We ran PET-OMat-S+D3(BJ) (machine-learned potential) on a neutral Ga interstitial in TlGaO2 in Ima2 (32-atom cell, from the pure elements) and found that its formation energy is 2.33 eV.

We ran r²SCAN on a neutral O vacancy in CaPdO3 in P6322 (30-atom cell, from the pure elements) and found that its formation energy is 2.37 eV.

We ran MACE-MPA-0 (machine-learned potential) on a neutral vacant Cr site (next to 2 Co and 6 Cr) in CoCr8 in I4/mmm, no. 139 (Co-rich environment, 27 atoms per supercell) and found that its formation energy is 2.50 eV.

When neutral Ti on the In site in InTi4MgC2 in P-6m2, no. 187 (32-atom cell, μi = μi(pure element)) is calculated with PET-OMAD-S (machine-learned potential), the formation energy is 1.00 eV.

When a neutral vacant Hg site (site 1 of 3) in Hg5O4Cl2 in Ibam, no. 72 (44-atom cell, μi = μi(pure element)) is calculated with LDA (remark: doubtful: it includes the strain energy of another functional's geometry), the formation energy is 3.37 eV.

When a neutral vacant Ag site (site 2 of 2) in AgI (silver iodide) in P63mc, no. 186 (I-rich environment, 32 atoms per supercell) is calculated with PET-OMat-S+D3(BJ) (machine-learned potential), the formation energy is -0.46 eV.

We ran PBEsol on a neutral Co-on-Ga antisite in Ti2Co2Ni2GaAl in P-4m2 (32-atom cell, from the pure elements) and found that its formation energy is 1.54 eV.

We ran HSE06 on a neutral vacant Y site in SnRh2Y in P63/mmc, no. 194 (32-atom cell, μi = μi(pure element)) (remark: doubtful: it includes the strain energy of another functional's geometry) and found that its formation energy is 4.88 eV.